DFT results

compound & symmetry & theory & result \\
\hline
LiO₄PdTl & Imma, No. 74 & r²SCAN & r2SCAN gap without the coupling 1.29 eV \\
As₃NpZn₃ & R-3, No. 148 & r²SCAN & sizes of spin moments (with spin-orbit coupling, Np) 3.59 μB; net spin moment (with spin-orbit coupling) 3.88 μB per formula unit \\